When barium lanthanum indium oxide (Ba3LaInO6) [R-3c, No. 167] is calculated with r²SCAN, the G is 42.8 GPa, the Young's modulus E is 111 GPa, the Poisson's ratio (μ) is 0.30, the calculated density is 6.47 g/cm3, the bulk modulus (K) is 89.2 GPa and the A^U is 0.51.
We ran r2SCAN+U on manganese hafnium vanadium oxide (MnHfV2O6) [P1, No. 1] and found that its me* is 7.30 mₑ.
When ScAc3P2N6 [P-3m1, No. 164] is calculated with r²SCAN, the ΔE_hull is 0.0 meV atom⁻¹, the cohesive energy is 5.65 eV per atom, the calculated density is 7.67 g/cm3 and the ΔHf (incl. SOC) is -1.471 eV per atom.
We ran r2SCAN+rVV10 on La6P3TeS2 [C2/m, No. 12] and found that its mean net atomic charge of La from Bader analysis is 1.64 e, its mean net atomic charge of P from Bader analysis is -1.84 e, its mean net atomic charge of Te from Bader analysis is -1.33 e and its mean net atomic charge of S from Bader analysis is -1.48 e.
We ran r²SCAN on La2RhAuZn intermetallic [P2_1/m, No. 11] and found that its main component Vzz of the EFG tensor at Rh is -16.8 ×10²¹ V/m², its ηQ(Rh) is 0.40, its main component Vzz of the EFG tensor at Zn is -5.42 ×10²¹ V/m², its ηQ(Zn) is 0.20, its absolute value of eQV_zz/h at the zinc nucleus is 16.0 MHz and its highest NQR transition frequency for Zn is 4.76 MHz.
When Ca2MgAg3 intermetallic [P6_3/mmc, No. 194] is calculated with r²SCAN, the Mg–Ag nearest-neighbor distance is 2.85 Å and the Ca–Ag nearest-neighbor distance is 3.26 Å.
We ran r²SCAN on MgMnNi4 intermetallic [F-43m, No. 216] and found that its enthalpy of formation is -0.16 eV per atom.
We ran r²SCAN on YPdPt4 intermetallic [F-43m, No. 216] and found that its enthalpy of formation is -0.76 eV per atom.
We ran r²SCAN on Zn2InGa intermetallic [Cmcm, No. 63] and found that its absorption cross section per particle volume (C_abs/V) for a small sphere immersed in water, 400 to 700 nm is 4.2 μm²/μm³ and its absorption cross section per particle volume (C_abs/V) for a small sphere immersed in water, 700 to 1350 nm is 1.4 μm²/μm³.
We ran r²SCAN on MgPtAgIn intermetallic [F-43m, No. 216] and found that its wavelength of the reflectance dip is 540 nm and its reflectance at the local minimum of the reflection spectrum is 34 %.
We ran r2SCAN+U on rubidium neptunium vanadium oxide (RbNpV2O8) [C2/m, No. 12] and found that its ΔE_hull is 24 meV atom⁻¹ and its calculated density is 4.07 g/cm3.
We ran r²SCAN on MgAg5 intermetallic [Amm2, No. 38] and found that its main component Vzz of the EFG tensor at Mg is 0.06 ×10²¹ V/m², its ηQ(Mg) is 0.79, its absolute value of eQV_zz/h at the magnesium nucleus is 0.301 MHz and its highest NQR transition frequency for Mg is 0.083 MHz.